{"compound": "bare GaAs(111)B surface in its (2×2) phase", "system": "neutral B atom on Ga's site, surface cell area 1.66 nm²", "method": "HSE06-D3(BJ)//r2SCAN+rVV10", "remark": "r2SCAN+rVV10 missed its lab check", "subsurface segregation energy from layer 6 to layer 2, negative if favored [eV]": -0.56, "ΔE_seg (L6 → L4), <0 favourable [eV]": 0.13}